Calculated properties

HSE06 ΔSCF on r²SCAN+rVV10 geometries predicts that an N atom (bonded to 2 C and Al) of intact adsorbed Al(NMe2)3 on HfO2(-111) (monoclinic, hydroxylated, 2.3 terminal OH nm⁻² + 2.3 bridging OH nm⁻²) (θ = 0.76 nm⁻²) (remark: not checked against measurements) has a core-level N 1s binding-energy shift (relative to N bonded to 2 C and Al in gaseous Al(NMe2)3) of -1.27 eV.